First-principles data

HfNbSi2C4 [Pm], 2 + 2 superlattice; r2SCAN; avg. distance from Hf to its 4 NNs: 2.170 Å; avg. distance from Nb to its 4 NNs: 2.147 Å